Within r²SCAN+rVV10, rubidium uranate(001) [I4/mmm] is found to have a surface energy per unit area of 0.26 J/m^2.